Calculated properties

Compound  Space group  Functional  Density of states within about 0.4 eV of the Fermi level [states/eV per atom]  Spin polarisation near the Fermi level [%]  Largest spin moment on one atom [μB]
W₂MoReS₈  P6̄m2, no. 187  r²SCAN  0.205  45.67  0.726